First-principles data

According to r²SCAN+rVV10, the reaction CH3(g) + H* → CH4(g) (abstraction by a radical) at a surface Ge atom next to Si on 2×1-reconstructed silicon (001) surface passivated with hydrogen (2.36 nm² supercell) has a C-H distance at the transition state (a bond that the reaction forms) of 2.05 Å and a Ge-H distance at the transition state (a bond that the reaction breaks) of 1.57 Å.
At the r²SCAN+rVV10 level, the reaction In(CH3)3(g) + H* → In(CH3)2* + CH4(g) (exchange with a surface group; the molecule's C atom bonds to the surface group's H atom, and the rest of the molecule stays on the surface) at a surface N atom on InN(000-1) surface with hydrogen adatoms (0.75 ML H coverage, 1.30 nm² surface cell) shows a C-H distance at the transition state (a bond that the reaction forms) of 1.33 Å, a In-C distance at the transition state (a bond that the reaction breaks) of 2.60 Å, a N-H distance at the transition state (a bond that the reaction breaks) of 1.42 Å and a lower bound on the transition state's imaginary frequency of 1262 cm-1.